Calculated properties

[HSE06] Ag6Au2TeSe3 (R3): energy of mixing ΔE_mix (reference states: Ag₃AuSe₂ and Ag₃AuTe₂, both in space group R32) = 1.514 meV atom⁻¹